the gas-phase reaction BH3(thf) → BH3 + THF, thf: tetrahydrofuran | a collision-limit estimate on ωB97M(2)//PBE0-D3(BJ) (remark: not checked against measurements) | log10 of the upper limit to the high-pressure-limit rate constant (s⁻¹) at 200 °C: 8.0 | log10 of the upper limit to the high-pressure-limit rate constant (s⁻¹) at 300 °C: 9.6 | log10 of the upper limit to the high-pressure-limit rate constant (s⁻¹) at 400 °C: 10.8
gas-phase reaction ZnCl(NSi2H6) → ZnCl + NSi2H6, NSi2H6: disilylamido | a collision-limit estimate on ωB97M-V//PBE0-D3(BJ) (remark: not checked against measurements) | log10 of the upper limit to the high-pressure-limit rate constant (s⁻¹) at 200 °C: -22.6 | log10 of the upper limit to the high-pressure-limit rate constant (s⁻¹) at 300 °C: -15.4 | log10 of the upper limit to the high-pressure-limit rate constant (s⁻¹) at 400 °C: -10.3